We ran RPBE//rev-vdW-DF2 on a Si2H6 adsorbate on Si-terminated NiSi2(111) bearing 15.6 Ni atoms nm⁻² (1.15 nm² cell) (remark: the same calculation in rev-vdW-DF2 missed its lab check on clean surfaces; the surface itself rearranges; an adsorbate has partly split; it binds differently on the clean surface) and found that its shift in adsorption energy vs. the clean surface (positive if weaker) is -1.73 eV.
We ran harmonic transition-state theory on rev-vdW-DF2 on the reaction Al(CH3)3* → Al(CH3)2* + CH3* on Al/Ni-terminated NiAl(110) precovered with 3.0 (EtCp) per nm² (1.64 nm² cell) (remark: this method missed its lab check on clean surfaces' barriers; the saddle has no imaginary mode on a rigid slab; the layer rearranges into a higher form than its reference, and a lower one may exist; any barrier to entering the layer is left out) and found that its base-10 logarithm of the reaction probability per incident gas molecule at 300 °C, if not blocked by the layer is -7.6.
When interstitial oxygen close to the interface of SiO2 with the (11-20) face of 4H-SiC (0.8 Å into the amorphous SiO2 from interface 1, bonded to 2 Si at charge +1, bonded to 2 Si at charge -2) is calculated with HISS (remark: one site in one model; its rebonding leaves an atom further out short of a bond; the defect moves or rebonds away from this site; not converged with the cell's size; its depth differs with its charge; the same calculation in HSE06 missed its lab check), the (-1/-2) charge transition level above the VBM of 4H-SiC is 2.12 eV.
We ran RPBE at r²SCAN's lattice on Sr substituting for Hf next to N substituting for O (SrHf–NO) in orthorhombic hafnium oxide (Pca21) (charge +1, at a 3-fold site of O, C1 symmetry, local vibrational mode: the only one) (remark: its lab check passed, but had no case like this; the structure may be metastable in r2SCAN) and found that its harmonic frequency is 913 cm-1.